When H on N's site in Si2CN4 (Aea2) (on the 8b site with 1 C neighbours at a mean 1.21 Å) is calculated with r2SCAN meta-GGA, the distance from the H atom to its nearest neighbour, Si (charge -3) is 1.47 Å and the displacement of the H atom from the lattice site (charge -3) is 0.96 Å.
We ran HSE06 on r²SCAN geometries on an O atom (bonded to 3 In and 1 Zn; 2.52 Å from the defect) at an O vacancy holding one H (charge -1; as H on metal; the missing O was bonded to 4 In; nearest metals In at 1.6 Å, In at 2.0 Å, In at 2.3 Å, In at 2.7 Å and In at 3.8 Å) in amorphous In-Ga-Zn-O (In:Ga:Zn = 4:1:1) (remark: such values missed their lab check; a learned potential made the glass; it may ionize in a larger cell; metals trap two of the electrons, and in HSE06 such forms are almost never as stable as charge +1) and found that its quadrupole coupling C_Q of ¹⁷O is 3.46 MHz.
When a defect pair of Al on the Hf site and Sr on the Hf site in ordered Hf0.5Zr0.5O2 (Pc) (polar orthorhombic phase, Hf and Zr in alternate (001) planes, charge -3, atom: Sr with 8 O at 2.34 to 3.06 Å, part of the defect) is calculated with PBEsol ΔSCF on r²SCAN geometries (remark: such values missed their lab check, which had only other elements), the core-level Sr 3d binding-energy shift (relative to Sr on Hf's site at charge -2) is 0.19 eV.
When a defect pair of C on the Si site and Ti on the Si site in beta-trisilicon tetranitride (P63/m) (total magnetic moment 1 μB for q = +1 and 0 μB for q = 0, metastable configuration at q = 0) is calculated with HISS (remark: such values missed their lab check), the vertical emission energy if radiative (electron capture at charge +1) is 3.91 eV, the vertical photoionization energy (electron release from charge 0) is 5.94 eV, the vertical emission energy if radiative (hole capture at charge 0) is 0.69 eV and the vertical photoionization energy (hole release from charge +1) is 2.72 eV.
When a Zn atom (bonded to 4 O; to 5 O without the defect; 2.43 Å from the defect) at an O vacancy holding one H (charge -1; as H on metal; the missing O was bonded to 1 In and 3 Zn; nearest metals Zn at 2.0 Å, Zn at 2.2 Å, In at 2.2 Å, Zn at 2.4 Å and Zn at 3.2 Å) in amorphous In-Ga-Zn-O (In:Ga:Zn = 2:1:3) is calculated with r2SCAN meta-GGA (remark: not checked against measurements; a learned potential made the glass; it may ionize in a larger cell; metals trap two of the electrons, and in HSE06 such forms are almost never as stable as charge +1; without the cell's charged background, about 0.2 eV higher per unit of positive charge; with the core hole its sign may differ), the initial-state Zn 1s binding-energy shift (relative to its element's mean in the defect-free film) is 0.34 eV and the initial-state Zn 1s binding-energy shift (relative to the same atom without the defect) is 0.57 eV.
When a single Pd adatom on hydroxylated monoclinic HfO2(-111), with 2.3 terminal OH and 2.3 bridging OH per nm² (prior to any reaction with the substrate) is calculated with r²SCAN+rVV10 (remark: this method missed its lab check), the binding energy against the free atom (positive if bound) is 2.72 eV.
We ran rev-vdW-DF2 on NH2 on the clean WC(0001) surface, W-terminated (coverage 1.14 × 10¹⁴ cm⁻², molecular state) (remark: the same calculation in r2SCAN+rVV10 missed its lab check; at best metastable, as a reacted form is lower in r2SCAN+rVV10) and found that its adsorption energy (negative if bound) is -3.95 eV.
When a defect pair of Cl on the O site and Na on the Cu site in cuprite dicopper oxide (global-minimum configuration found for each charge state) is calculated with HSEsol (remark: not checked against measurements), the lowest principal value of the elastic dipole (positive if it expands the crystal) (charge +1, Fermi level at the valence band top) is 20.1 eV, the middle principal value of the elastic dipole (positive if it expands the crystal) (charge +1, Fermi level at the valence band top) is 20.2 eV and the highest principal value of the elastic dipole (positive if it expands the crystal) (charge +1, Fermi level at the valence band top) is 21.9 eV.
When an O atom (bonded to 1 In and 2 Ga; 2.56 Å from the defect) at an O vacancy holding two H (charge 0; as two H on metals; the missing O was bonded to 4 In; nearest metals In at 2.2 Å, In at 2.2 Å, In at 2.3 Å, In at 2.4 Å and Ga at 3.7 Å) in a-InGaO (In:Ga = 2:1) is calculated with r2SCAN meta-GGA (remark: such values missed their lab check; a learned potential made the glass), the quadrupole coupling C_Q of ¹⁷O is 5.20 MHz and the field-gradient asymmetry η is 0.27.
We ran r²SCAN+rVV10 on rescaled rev-vdW-DF2 geometries on one Pd atom replacing one Si atom 4.4 Å under the Si-terminated (112) face of WSi2 in its tetragonal form (remark: the same calculation in rev-vdW-DF2 missed its lab check on pure metals) and found that its substitution energy (Pd taken from solid Pd, Si returned to solid Si) is 2.20 eV.
When the reaction Ti-O + HF → Ti-F + H-O of one molecule with one Ti-O bond in SrTiO3 in non-crystalline form (one reaction site chosen for a low transition state: 1.79 Å bond, attacked Ti 5-fold coordinated by O, leaving O linked to 2 Ti and 1 Sr, making angles of 106° and 157° with the bond) is calculated with rev-vdW-DF2 on r²SCAN+rVV10 geometries (remark: the same calculation in r2SCAN+rVV10 missed its lab check on reaction energies; a learned potential made the glass; other bonds change too; the search is unsure in glasses with a metal; the molecule falls apart with no barrier; the attacked bond doesn't fully break), the reaction energy (from the free gas and the empty glass, negative if favourable) is -1.40 eV.
We ran PBE0-D3(BJ) on r²SCAN+rVV10 geometries on the reaction Si-O + HBr → Si-Br + H-O of one molecule with one Si-O bond in La2Si2O7 in non-crystalline form (single 1.66 Å bond picked for low TS energy, attacked Si 4-fold coordinated by O, leaving O 2-fold coordinated by Si, bond angle at that O 123°) (remark: not checked against measurements; a learned potential made the glass; other bonds change too; the search is unsure in glasses with a metal; the molecule is no longer intact at the start) and found that its energy of the molecule beside the bond before it reacts (relative to the free gas and the empty glass) is 0.74 eV.
When polar orthorhombic (Pca21) ZrO2 with Sr on 3.12% of the cation sites and Nb on 6.25% of the cation sites (stress-free, one quasi-random Zr29Nb2SrO64 cell) is calculated with DFT (PBEsol) (remark: not checked against measurements), the mean optical permittivity is 5.59.
We ran r2SCAN meta-GGA on a recoiling Sb atom in GaSb (F-43m) (bonded to 4 Ga, 144-atom cell at 0 K, kicked along [1 0.08 0.09], 55° from pointing at a bonded neighbour, on a line that passes 1.6 Å from the Ga atom 4.8 Å ahead, one trajectory after a recoil of 13.1 eV) (remark: not checked against measurements) and found that its potential energy over the perfect crystal's (at the trajectory's highest frame) is 10.95 eV.
When the gas-phase oxidative addition Cu(hfac) + H2O → CuH(hfac)(OH) (hfac: hexafluoroacetylacetonate) is calculated with ωB97X-D3(BJ), the Hirshfeld charge on the Cu in the first reactant is 0.47 e, the O-H distance (reacting bond in the second reactant) is 0.96 Å, the O-H Mayer bond order (reacting bond in the second reactant) is 1.00 and the Hirshfeld charge on the O in the second reactant is -0.33 e.
We ran r²SCAN+rVV10 on a loss peak (mostly the O-H stretch of OH bonded to two Al; the lower in wavenumber of 2 such) in the infrared difference spectrum (after less before, reacting groups only, field normal to the surface, 20 cm-1 line width) of the step O-H* + RuCp2 → O-Ru(C5H5)* + CpH on hydroxyl-covered (0001) face of alpha-Al2O3 with 15.3 bridged OH groups/nm² (1.4 nm² supercell) (remark: not checked against measurements; the product may have lower forms) and found that its infrared intensity lost (per cell, as that of one line of the same height) is 1.8 km/mol.
We ran transition-state theory with Eckart tunneling on r²SCAN-D4//ωB97X-D3(BJ) on the abstraction reaction SiH2I2 + NH2 → SiHI2 + NH3 in the gas phase and found that its log10 of the rate constant in cm³ molecule⁻¹ s⁻¹ (100 °C, high-pressure limit) is -11.9, its log10 of the rate constant in cm³ molecule⁻¹ s⁻¹ (200 °C, high-pressure limit) is -12.0, its log10 of the rate constant in cm³ molecule⁻¹ s⁻¹ (300 °C, high-pressure limit) is -12.1 and its log10 of the rate constant in cm³ molecule⁻¹ s⁻¹ (400 °C, high-pressure limit) is -12.2.
We ran optB86b-vdW on r²SCAN geometries on vacancy-mediated migration of Na in hafnium(IV) carbide (HfC) (Fm-3m) (replacing hafnium, with a hafnium-site vacancy as its partner) (remark: not checked against measurements; a lower path may be missing; activation energies built on it missed their lab check) and found that its migration barrier (in all three dimensions) is 5.26 eV and its top of the highest hop in which the guest moves (above the lowest guest-vacancy pair) is 4.02 eV.
When Te-doped GaSb (F-43m, 2.7×10²⁰ cm⁻³, 1.56% of Sb sites substituted) (periodic dopant array, charge state q = 0, cell fixed to the undoped r2SCAN+rVV10 lattice, no SOC) is calculated with TASK on r²SCAN geometries (remark: not checked against measurements; the sampled k-points may miss some valleys), the Fermi level above the conduction band edge (undoped host with as many electrons in jellium) is 0.427 eV.
We ran HISS on C on the O site in hexagonal lanthanum(III) oxide (P-3m1) (total magnetic moment 0 μB for q = +4 and 1 μB for q = +3, metastable configuration at q = +3) (remark: it has rearranged away from the named sites; one charge is never the lowest (negative U)) and found that its mass-weighted displacement ΔQ between the charge states (+4/+3) is 3.43 amu^½ Å and its largest displacement of an atom between the charge states (+4/+3) is 0.14 Å.
When H2 adsorbed on Si(110), with one H on each top Si atom (coverage 0.80 per nm², intact) is calculated with RPBE-D3//r²SCAN+rVV10 (remark: not checked against measurements), the adsorption energy (negative if bound) is -0.05 eV.
When an O atom (bonded to 1 In and 2 Ga; 2.93 Å from the defect) at interstitial H (charge -1; as a hydroxyl; nearest metals Ga at 2.4 Å, Ga at 2.6 Å, Ga at 2.6 Å, In at 2.7 Å and In at 3.4 Å) in a-InGaO (In:Ga = 1:1) is calculated with HSE06 on r²SCAN geometries (remark: such values missed their lab check; a learned potential made the glass; metals trap two of the electrons, and in HSE06 such forms are almost never as stable as charge +1), the quadrupole coupling C_Q of ¹⁷O is 4.46 MHz.
We ran harmonic transition-state theory on r²SCAN+rVV10//rev-vdW-DF2 on the reaction Ni(tmeda)Cl* + Al(CH3)2Cl2* → Ni(tmeda)(CH3)Cl* + Al(CH3)Cl2* on Al-terminated Ni2Al3(10-11) (tmeda: tetramethylethylenediamine) (remark: the same calculation in rev-vdW-DF2 missed its lab check on barriers; a bond is so stretched that an adsorbate may be little more than its pieces; the barrier may be far too high, as the path may not begin at the reactant's lowest pose; further bonds break past the saddle) and found that its log10 of the backward rate constant in s⁻¹ (300 °C, per site at unit coverages) is -1.6.
When gaseous V(SMe)4 (name: tetrakis(methanethiolato)vanadium) is calculated with ωB97X-D3(BJ), the Hirshfeld charge on the V atom is 0.21 e, the Hirshfeld charge on each methanethiolato ligand is -0.05 e, the Hirshfeld spin population on the V atom is 1.04 and the Hirshfeld spin population on each methanethiolato ligand is -0.01.
When the reaction Mo((CH3)3CN)2(N(CH3)2)2* → Mo(CH3C(CH2)(CH3)N)((CH3)3CN)(N(CH3)2)2* + H* on Mo(321) precovered with 5.4 CH3 per nm² (1.67 nm² cell) is calculated with harmonic transition-state theory on RPBE//rev-vdW-DF2 (remark: the layer rearranges into a higher form than its reference, and a lower one may exist; an adsorbed state may be short-lived; the search may have missed a lower arrangement of the layer; may be too fast, as any rise to the separated fragments isn't counted; the reactant is unbound in this method, so this means little), the log10 of the forward rate constant in s⁻¹ (200 °C) is 7.4, the log10 of the forward rate constant in s⁻¹ (300 °C) is 8.3 and the log10 of the forward rate constant in s⁻¹ (400 °C) is 9.0.
When the band of the Si-O stretch of OH bonded to Si (mixed with the motion of the slab's own bonds; the lower in wavenumber of 2 such; 4 modes per cell) at the reacting site before the step O-H* + SiMe3(OEt) → O-SiMe2(OEt)* + CH4 on amorphous SiO2 with a surface OH density of 4.1 nm⁻² (1.5 nm² supercell) is calculated with rev-vdW-DF2 (remark: not checked against measurements; one small patch, and a learned potential made the glass), the infrared intensity (per cell, field normal to the surface) is 250 km/mol.
We ran DFT (PBEsol) on tetragonal (P42/nmc) Hf0.25Zr0.75O2:Ca with Ca at a cation-site fraction of 6.25% and compensating V_O at an O-site fraction of 3.12% (fully relaxed, single Zr23Hf7Ca2O62 SQS) (remark: not checked against measurements; the tetragonal cell is distorted, and is tetragonal only on average) and found that its mean optical permittivity is 5.31.
When a neutral S atom on Ge's site in Ge(001)-2x1:H (surface cell area 1.28 nm²) is calculated with r²SCAN+rVV10 (remark: this method missed its lab check; includes a rearrangement of the surface), the segregation energy from the ninth atomic layer to the top atomic layer (negative if favourable) is -1.12 eV, the segregation energy from the ninth atomic layer to the third atomic layer (between the dimer rows) (negative if favourable) is -0.19 eV and the segregation energy from the ninth atomic layer to the third atomic layer (under a dimer row) (negative if favourable) is -0.75 eV.
We ran ωB97M-V/C-PCM//B3LYP-D4 on the wet-etch step in which H3PO4(aq) and H3O⁺(aq) together cleave the B-O bond of B(OH)2-OSi(OH)3 (model cluster for borosilicate glass) (explicit solvation by 3 extra waters, 1 molar etchant in preassociated form, associative channel) (remark: this method missed its lab check) and found that its Gibbs energy barrier at 25 °C (largest rise from the reactants or any minimum reached first) is 73.6 kJ/mol and its log10 of the Eyring rate per bond in s⁻¹ (25 °C, 1 mol/L of preassociated etchant) is -0.1.
When an O atom (bonded to 3 Ga at 1.80 to 2.15 Å) in am-Ga2O3 (pristine, quenched model 6) is calculated with LAK on r²SCAN geometries (remark: such values missed their lab check; a learned potential made the glass), the quadrupole coupling C_Q of ¹⁷O is 4.83 MHz.
We ran B3LYP-D4/C-PCM on the aqueous-phase Si–N bond cleavage of Si(OSiH3)2(NH2)–NHSiH3 (silicon oxynitride cluster) by F⁻ in the presence of NH4⁺ (explicit solvation by 3 extra waters, 1 molar etchant in preassociated form, associative channel) (remark: this method missed its lab check; ωB97M-V's Si-N barriers are far below those from measured etch rates) and found that its Gibbs energy rise at 25 °C (between the two points that set ωB97M-V's barrier) is 49.5 kJ/mol.
We ran ωB97M-V/SMD//B3LYP-D4 on the second transition state in the aqueous acid hydrolysis of the Si-O bond of Si(OSiH3)(OH)2-OH (a cluster model of SiO2) by H3O⁺ (3 further explicit waters, etchant at 1 mol/L, associative path; at this point: Si-O breaks and H transfer) and found that its Si-O Wiberg bond order (bond to the leaving group) is 0.31, its intrinsic atomic orbital charge on the central Si is 1.91 e and its intrinsic atomic orbital charge on the leaving O is -0.70 e.